DFT results

- ScAuS2 [R3m]: EV93 harmonic mean of the directional hole effective masses 0.486 m₀
- SrGa2O4 [Pnma]: RS-DDH theoretical E_gap 5.4 eV; vs experiment: SrGa2O4 (phase not stated): optical gap 4.7 eV (optical absorption)
- Ba3SrMg2S6 [Cm]: DFT-r2SCAN total (electronic + ionic) dielectric constant 13
- KBiSe2 [R3m]: MACE-MPA-0+D3(BJ) (machine-learned potential) min. optical phonon freq. at Γ (imag. as negative) 71.04 cm⁻¹